Formula & System & Method & Remark & Result \\
\hline
reaction Ru(cod)(CO)3* → Ru(cyclo[CCH2CH2CHCHCH2CH2CH])(CO)3* + H* on Ru(0001) precovered with 7.5 NH per nm² & 1.59 nm² cell, cod: 1,5-cyclooctadiene & harmonic transition-state theory on r2SCAN+rVV10//rev-vdW-DF2 & the same calculation in rev-vdW-DF2 missed its lab check on clean surfaces' barriers; it may split as it lands; the layer has a lower arrangement that the search missed; the barrier may be too high, as the path starts above the reactants' lowest state; the saddle has no imaginary mode on a rigid slab; may be too fast, as any rise to the separated fragments isn't counted & log10 of the forward rate constant in s⁻¹ (200 °C) 3.1; log10 of the forward rate constant in s⁻¹ (300 °C) 4.8; log10 of the forward rate constant in s⁻¹ (400 °C) 6.0 \\
the reaction HCHO* → HCO* + H* on Rh(111) precovered with 1.3 hfac per nm² & 1.57 nm² cell, hfac: hexafluoroacetylacetonate & harmonic transition-state theory on rev-vdW-DF2 & this method missed its lab check on clean surfaces' barriers & log10 of the forward rate constant in s⁻¹ (200 °C) 13.0; log10 of the forward rate constant in s⁻¹ (300 °C) 13.0; log10 of the forward rate constant in s⁻¹ (400 °C) 13.1; log10 of the backward rate constant in s⁻¹ (300 °C, per site at unit coverages) 7.5 \\